We ran TASK on Ca3HfSn2N6 [P-3m1, trigonal] and found that its calculated excess of the least direct gap over the band gap in TASK is 0.49 eV.
We ran TASK on Li6Mg2SnS6 [R-3, rhombohedral] and found that its calculated excess of the least direct gap over the band gap in TASK is 0.18 eV.
When CsInGe2I6 [R3] is calculated with TASK, the calculated excess of the least direct gap over the band gap in TASK is 0.00 eV.
We ran TASK on CaBeO2 [P3121, trigonal] and found that its calculated excess of the least direct gap over the band gap in TASK is 0.22 eV.
When K7Mg7H8F13 [P-4m2] is calculated with TASK, the calculated excess of the least direct gap over the band gap in TASK is 0.71 eV.
When LiInGaAsS2 [Imm2, orthorhombic] is calculated with TASK, the calculated excess of the least direct gap over the band gap in TASK is 0.00 eV.
We ran TASK on BeGeN2 [P-4m2, tetragonal] and found that its calculated excess of the least direct gap over the band gap in TASK is 0.00 eV.
When c-BP is calculated with TASK, the calculated excess of the least direct gap over the band gap in TASK is 2.07 eV.